First-principles data

r²SCAN predicts that an In atom (bonded to 5 O; 3.79 Å from the defect) at an O vacancy (charge 0; the missing O was bonded to 2 Ga and 1 Zn; nearest metals Zn at 1.5 Å, Ga at 1.5 Å, Ga at 2.6 Å, In at 3.3 Å and In at 3.8 Å) in amorphous InGaZnO4 of low density (5.24 g/cm³) (remark: such values missed their lab check, which had only other elements; a learned potential made the glass; includes a lasting rearrangement of the glass) has a ¹¹⁵In quadrupolar coupling constant C_Q of 244 MHz and an asymmetry parameter η of the electric field gradient tensor of 0.55.